{"compound": "trigonal In3P2As", "space_group": "P3m1, no. 156", "system": "neutral indium-site vacancy (V_{In}) (site 4 of 6), 36-atom cell, from the pure elements", "method": "PBE+D3(BJ)", "remark": "doubtful: it includes the strain energy of another functional's geometry", "E_f [eV]": 3.60}
{"compound": "Al6As5P", "space_group": "P31m", "system": "(10-10) surface, 12.0 Å film", "method": "HSE", "CBM depth below vacuum [eV]": 3.66}
{"compound": "tetragonal SnLiKN2", "space_group": "P-4m2, no. 115", "system": "antimony replacing tin (Sb_{Sn}), 1 in 6", "method": "GGA-PBEsol", "calculated largest spacing between adjacent energy levels near the Fermi level [eV]": 0.414, "calculated energy gap between occupied and unoccupied states [eV]": 0.000}
{"compound": "HfTaS2Te2", "space_group": "P2/m", "system": "sheet, 1 layer", "method": "PBE+D3(BJ)", "mean distance to the closest neighbouring atom [angstrom]": 2.604, "height difference Δz between the highest and lowest atoms [angstrom]": 3.916, "unit-cell edge length a [angstrom]": 3.545, "b-axis lattice constant [angstrom]": 6.233}